{"formula": "Al", "sg": "I4/mmm, no. 139", "xc": "r²SCAN", "D(E) averaged from about 0.4 eV below to about 0.4 eV above EF [states/eV per atom]": 0.353}
{"formula": "B1 Co4 La1", "sg": "P6/mmm, no. 191", "case": "Zr on the La site (18-fold site), substitution level 1/6", "xc": "HSE03", "D(E) averaged from about 0.4 eV below to about 0.4 eV above EF [states/eV per atom]": 0.443, "spin polarization near EF [%]": -23.56, "total spin magnetic moment of the cell [μB]": 30.7, "largest atomic spin magnetic moment [μB]": 1.957}
{"formula": "Ge1 Ni14 V1", "sg": "P4/mmm, no. 123", "case": "neutral Ni vacancy defect (site 1 of 5), 32-atom supercell", "xc": "PBEsol", "D(E) averaged from about 0.4 eV below to about 0.4 eV above EF [states/eV per atom]": 1.290, "spin polarization near EF [%]": -34.01, "total spin magnetic moment of the cell [μB]": 8.44, "largest atomic spin magnetic moment [μB]": 0.692}
{"formula": "Cr1 K1 Na2 O4(100) surface", "sg": "I-42m, no. 121", "case": "11.5 Å thick layer", "xc": "HSE06", "net magnetization [Bohr magnetons per atom]": 0.12}
{"formula": "Ba1 Ge1 P1 Rh2(100) surface", "sg": "I4mm, no. 107", "case": "8.0 Å thick layer", "xc": "vdW-DF3-opt1", "D(E) averaged from about 0.2 eV below to about 0.2 eV above EF [states/eV per atom]": 0.491}
{"formula": "Al1 Cu1 Ir1 Ru1", "sg": "P4mm, no. 99", "case": "Ag on the Cu site, substitution level 1/8", "xc": "r2SCAN-L", "D(E) averaged from about 0.4 eV below to about 0.4 eV above EF [states/eV per atom]": 0.735}
{"formula": "Cu1 K1 Te1(11-20) surface", "sg": "P6_3/mmc, no. 194", "case": "8.8 Å thick layer", "xc": "LDA", "remark": "doubtful: it includes the strain energy of another functional's geometry", "surface energy per unit area [J/m^2]": 0.53}
{"formula": "Al3 Co1 Rh1 Ru1", "sg": "P3m1, no. 156", "case": "Cd on the Al site (next to 6 Al, 3 Co, 2 Rh and 3 Ru), substitution level 1/18", "xc": "PBEsol", "ΔE_sub [eV]": 2.71}
{"formula": "Al3 As1 In4 P6", "sg": "P1, no. 1", "case": "neutral As antisite on the P site (site 3 of 6), 28-atom cell, chemical potentials of the pure elements", "xc": "r²SCAN", "energy of formation [eV]": 0.13}
{"formula": "Al2 Nb1 Ni1", "sg": "P4/mmm, no. 123", "case": "Cd on the Al site, substitution level 1/16", "xc": "r²SCAN", "D(E) averaged from about 0.4 eV below to about 0.4 eV above EF [states/eV per atom]": 0.394}
{"formula": "Cs1 S2 Sc1", "sg": "R3m, no. 160", "xc": "MGGAC", "average electron effective mass [mₑ]": 0.65}
{"formula": "Mg2 Sn2 Sr1", "sg": "Cmme, no. 67", "case": "Pb on the Sn site (4-fold site), substitution level 1/12", "xc": "optB88-vdW", "D(E) averaged from about 0.4 eV below to about 0.4 eV above EF [states/eV per atom]": 0.193}
{"formula": "Ga5PSb4", "sg": "Imm2", "case": "(100) surface, 8.5 Å film", "xc": "sX-LDA", "theoretical band gap [eV]": 1.08}
{"formula": "Y6IrO12", "sg": "R-3", "case": "Hf substituting for Y, 1 in 12", "xc": "PBEsol", "lattice parameter a [Å]": 9.676, "c [Å]": 9.194, "average bond length at the dopant site (7 nearest neighbors) [Å]": 2.184, "relative change in volume per atom [%]": -1.556}
{"formula": "Zr3MoC2N2", "sg": "Cm", "xc": "PBEsol", "D(E) averaged from about 0.2 eV below to about 0.2 eV above EF [states/eV per atom]": 0.399, "VRH shear modulus G [GPa]": 159.4, "E_VRH [GPa]": 397.7, "Poisson's ratio (Voigt–Reuss–Hill average)": 0.247, "polycrystalline longitudinal sound velocity [km/s]": 7.958, "speed of sound (shear waves, polycrystal) [km/s]": 4.609}
{"formula": "Bi1 F6 Rb3", "sg": "R3, no. 146", "case": "neutral F vacancy defect (site 2 of 2), 30-atom supercell", "xc": "r²SCAN", "theoretical width of the largest electronic gap close to EF [eV]": 2.809, "theoretical energy gap between occupied and unoccupied states [eV]": 1.393}